First-principles data

Q: What does PBE give for the (11$\bar{2}$0) CuPt-ordered In$_2$SbAs surface (space group R3m) (9.1 Å film)?
A: The surface energy σ is 0.4 J m-2.

Task: estimate the optB86b-vdW result for the (010) TaWSi$_4$ surface (space group Cmmm) (12.0 Å film) (remark: doubtful: it includes the strain energy of another functional's geometry).
Answer: surface energy σ 2.5 J m-2

Experimentally, K (bcc, Im-3m) has a mean surface energy of 0.149 J/m².
Q: What does PBE give for the (0001) hcp potassium surface (space group P6$_3$/mmc) (3.9 Å film)?
A: The surface energy σ is 0.1 J m-2.

Q: What does r2SCAN give for the (001) Ta$_2$TiC$_3$ surface (space group Immm) (4.7 Å film) (remark: doubtful: it includes the strain energy of another functional's geometry)?
A: The surface energy σ is 4.1 J m-2.

Task: estimate the PBE result for the (010) HZO surface (space group Pc) (15.1 Å film) (remark: doubtful: it includes the strain energy of another functional's geometry).
Answer: surface energy σ 1.7 J m-2

Q: What does r2SCAN give for the (11$\bar{2}$0) Si$_5$CGe$_4$ surface (space group R3m) (3.8 Å film) (remark: doubtful: it includes the strain energy of another functional's geometry)?
A: The surface energy σ is 0.8 J m-2.

Q: What does PBEsol give for the (11$\bar{2}$0) NiAs-type nickel(II) sulfide surface (6.8 Å film)?
A: The surface energy σ is 0.5 J m-2.

Task: estimate the rev-vdW-DF2 result for the (010) TaNb$_2$N$_3$ surface (space group Amm2) (8.9 Å film) (remark: doubtful: it includes the strain energy of another functional's geometry).
Answer: surface energy σ 3.4 J m-2

Q: What does LDA give for the (001) surface of monoclinic GaAlO3 (space group C2/m) (5.5 Å film)?
A: The surface energy σ is 2.1 J m-2.

Q: What does PET-OMat-S (machine-learned potential) give for the (110) CuNi surface (space group P4/mmm) (3.5 Å film)?
A: The surface energy σ is 2.0 J m-2.

Task: estimate the PBE result for the (110) surface of MgAg2Al (space group Fm-3m) (9.2 Å film).
Answer: surface energy σ 0.8 J m-2

Q: What does PET-OMat-S (machine-learned potential) give for the (110) WGeSi surface (space group I4mm) (7.0 Å film)?
A: The surface energy σ is 1.7 J m-2.